## triclinic C6H12Cl2HgN4Te3 (space group P-1, #2)
r2SCAN+rVV10 results
CBM effective mass: 1.97 m_0

## monoclinic gallium aluminum phosphide Ga2AlP3 (space group Cm, #8), at 3 GPa
GLLB-SC results
remark: doubtful
CBM effective mass: 0.30 m_0

## rhombohedral NaBrF2 (space group R-3m, #166)
SCAN+rVV10 results
CBM effective mass: 0.80 m_0

## orthorhombic WTeO6 (space group Cmmm, #65)
DFT (r2SCAN) results
CBM effective mass: 0.38 m_0